DFT results

DFT-r2SCAN run on monoclinic Cu₃Zn₂SbO₆ [No. 12] (remark: no self-trapped carrier was found) finished: self-trapping energy EST for electrons = 0.00 eV
DFT-r2SCAN run on tetragonal YVRu₂ [No. 123] (remark: the magnetic order is undecided) finished: largest atom-resolved magnetic moment = 0.20 μB, magnetization = 0.04 T, abs(P(EF)) = 48 %, energy by which FM order is favored over the best competing order = 3 meV per magnetic atom
r2SCAN+U ΔSCF, scaled to measurement run on dmitryivanovite (calcium monoaluminate) finished: estimated lowest 4f→5d absorption energy of Ce³⁺ = 3.62 eV
DFT-r2SCAN run on cubic Co₉Se₆S₂ [No. 225] finished: crystal density = 6.67 g/cc, E_compound − E_competing phases = 80 meV atom⁻¹, cohesive energy per atom = 4.00 eV atom⁻¹, density of states at the Fermi level = 0.39 per eV per atom
DFT-HSE06 run on monoclinic UW₉O₃₀ [No. 13] finished: calculated band gap = 1.14 eV
DFT-r2SCAN run on monoclinic Li₅Ti₁₀B₂₄ [No. 10] finished: volume per atom = 9.9 Å³ per atom
DFT-r2SCAN run on tetragonal Cr₅Al₈ [No. 87] finished: shear elastic modulus = 69 GPa, Young's modulus E = 167 GPa
DFT-r2SCAN run on monoclinic Li₂In₃Zr₁₀N₁₅ [No. 5] finished: shear elastic modulus = 122 GPa, Young's modulus E = 307 GPa
DFT-r2SCAN run on trigonal In₂Al₄O₉ [No. 165] finished: shear elastic modulus = 109 GPa, Young's modulus E = 282 GPa
DFT-r2SCAN run on ZrAs2O5 [C2/c] finished: volume per atom = 14.6 Å³ per atom
DFT-r2SCAN run on tetragonal Fe₅Al₄O₂N₃ [No. 115] finished: crystal density = 4.75 g/cc, E_compound − E_competing phases = 151 meV atom⁻¹, cohesive energy per atom = 5.40 eV atom⁻¹, density of states at the Fermi level = 0.21 per eV per atom
DFT-r2SCAN run on trigonal LiCrTe₂ [No. 164] finished: shear elastic modulus = 27 GPa, Young's modulus E = 66 GPa
DFT-r2SCAN run on Pd5Tl [Pmm2] finished: net magnetization = 0.00 Bohr magnetons per atom
DFT-r2SCAN run on rhombohedral Ca₃(PO₄)₂ (TCP) [No. 166], (0001) facet finished: valence band maximum below the vacuum level = 4.88 eV
DFT-PBEsol run on orthorhombic Pt₂TlSi [No. 59] finished: net magnetization = 0.00 Bohr magnetons per atom
r2SCAN+U, at the ground state's structure run on pyrochlore yttrium digermanate finished: estimated EC − E_5d(Ce³⁺) = -0.38 eV